[r2SCAN meta-GGA] tetragonal RhW(110) slab (P4/mmm), film 11.6 angstroms in thickness: mean nearest-neighbour (NN) spacing = 2.667 Å, height difference between the highest and lowest nuclei in the film = 9.550 Å, shortest interatomic distance = 2.615 Å
[PBEsol+DMFT] tetragonal GaNi6Mn (P4/mmm), Cr dopant on a Mn site (Cr_Mn), 1 of 4 replaced: max. long-lived d moment (PM state) = 3.355 μB, largest unscreened (instantaneous) d-shell local moment = 3.559 μB